Simulation summary

## Ti2NbVSi4 in Pmmm, No. 47, Pb_Ti center (next to 4 Nb and 8 Si), dopant: Pb, 25%
LAK results
N(E) within ~0.4 eV of E_F: 0.494 states/eV per atom